Simulation summary

| formula | space group | system | method | remark | result |
|---|---|---|---|---|---|
| gallium arsenide (GaAs) | F-43m, cubic | ordered alloy with Bi on 1 of 8 As sites, cell formula Ga8As7Bi, SG F-43m, charge 0, shear plane (111), shear direction [11-2], other σij = 0 | r²SCAN | - | strain energy at 1.4% shear strain 0.5 meV/atom; strain energy at 3.5% shear strain 3.3 meV/atom; strain energy at 7% shear strain 12.2 meV/atom; strain energy at 10.5% shear strain 26.3 meV/atom; strain energy at 14% shear strain 44.7 meV/atom; strain energy at 17.5% shear strain 66.7 meV/atom |
| aluminum arsenide (AlAs) | F-43m, cubic | uniaxial strain ⊥ (110), zero transverse strain | r²SCAN | - | strain energy at 18% tensile strain 243.7 meV/atom; strain energy at 21% tensile strain 312.2 meV/atom; strain energy at 24% tensile strain 383.2 meV/atom; strain energy at 27% tensile strain 455.2 meV/atom; strain energy at 30% tensile strain 527.0 meV/atom; strain energy at 33% tensile strain 597.5 meV/atom |
| indium arsenide (InAs) | F-43m, cubic | under (110)[1-10] shear, all other stress components relaxed | r²SCAN | - | strain energy at 21% shear strain 68.9 meV/atom; strain energy at 24.5% shear strain 91.8 meV/atom; strain energy at 28% shear strain 117.3 meV/atom; strain energy at 31.5% shear strain 145.1 meV/atom; strain energy at 35% shear strain 175.1 meV/atom; strain energy at 38.5% shear strain 206.5 meV/atom |
| GeTe | R3m, rhombohedral | polar rhombohedral structure, in biaxial tension in (0001), equal strains in the plane, free along its normal | r²SCAN | past the first instability in r2SCAN | strain energy at 15% biaxial strain 265.6 meV/atom; strain energy at 16% biaxial strain 291.8 meV/atom |